| Formula | Symmetry | System | Functional | Remark | Result |
|---|---|---|---|---|---|
| MgSi$_2$B$_{12}$ | Pnma | Si monovacancy (V$_{Si}$), growth environment most conducive to this defect, lattice site 4c (0.08, 0.25, 0.87) | r2SCAN with HSE06 band edges | - | ΔE$_f$(q = +2) with the Fermi energy at the VBM 2.59 eV; ΔE$_f$(q = +1) with the Fermi energy at the VBM 3.42 eV; ΔE$_f$(q = 0) with the Fermi energy at the VBM 3.88 eV; ΔE$_f$(q = -1) with the Fermi energy at the VBM 5.10 eV; ΔE$_f$(q = -2) with the Fermi energy at the VBM 7.00 eV; ΔE$_f$(q = -3) with the Fermi energy at the VBM 9.04 eV |
| SrMg2As2 | P-3m1 | Mg on Sr's site, in the growth that favours it most | r2SCAN+rVV10 with HSE06 band edges | - | ΔE$_f$(q = 0) with the Fermi energy at the VBM 0.58 eV |
| CaAl2Si2-type BaMg$_2$As$_2$ | - | H at an interstitial site (H$_{i}$), Δμ at the growth limit of lowest defect ΔH$_f$ | r2SCAN+rVV10 with HSE06 band edges | - | ΔE$_f$(q = +1) with the Fermi energy at the VBM 0.73 eV; ΔE$_f$(q = -1) with the Fermi energy at the VBM 2.19 eV |
| SrYF$_5$ | C2/c | Y monovacancy (V$_{Y}$), Δμ at the growth limit of lowest defect ΔH$_f$ | r2SCAN with HSE06 band edges | - | ΔE$_f$(q = +2) with the Fermi energy at the VBM 3.54 eV; ΔE$_f$(q = 0) with the Fermi energy at the VBM 5.85 eV; ΔE$_f$(q = -1) with the Fermi energy at the VBM 7.59 eV; ΔE$_f$(q = -2) with the Fermi energy at the VBM 9.48 eV; ΔE$_f$(q = -3) with the Fermi energy at the VBM 12.20 eV |
| Mg$_4$Sb$_2$O$_9$ | P$\bar{3}$c1 | O-site N (N$_{O}$), Wyckoff position 6f (0.29, 0, 0.25), growth conditions most favorable for the defect | r2SCAN with HSE06 band edges | - | ΔE$_f$(q = +1) with the Fermi energy at the VBM 2.86 eV; ΔE$_f$(q = 0) with the Fermi energy at the VBM 3.90 eV; ΔE$_f$(q = -1) with the Fermi energy at the VBM 6.50 eV |
| hexagonal InGaO3 | P63/mmc | interstitial Ga, in the growth that favours it most | r2SCAN with HSE06 band edges | further charges may be stable | ΔE$_f$(q = +3) with the Fermi energy at the VBM -4.49 eV; ΔE$_f$(q = +2) with the Fermi energy at the VBM -1.66 eV; ΔE$_f$(q = +1) with the Fermi energy at the VBM 1.17 eV |
| rutile MgF2 | P42/mnm | Al on Mg's site, in the growth that favours it most | r2SCAN with HSE06 band edges | further charges may be stable | ΔE$_f$(q = +1) with the Fermi energy at the VBM -6.17 eV; ΔE$_f$(q = -1) with the Fermi energy at the VBM 12.31 eV |
| Zn$_2$VN$_3$ | Cmc2$_1$ | vanadium monovacancy (v$_{V}$), assuming phase equilibrium with the bulk decomposition products | r2SCAN with HSE06 band edges | - | ΔE$_f$(q = +3) with the Fermi energy at the VBM 1.39 eV; ΔE$_f$(q = +2) with the Fermi energy at the VBM 2.77 eV; ΔE$_f$(q = +1) with the Fermi energy at the VBM 3.33 eV; ΔE$_f$(q = -1) with the Fermi energy at the VBM 7.35 eV; ΔE$_f$(q = -2) with the Fermi energy at the VBM 9.87 eV; ΔE$_f$(q = -3) with the Fermi energy at the VBM 12.01 eV |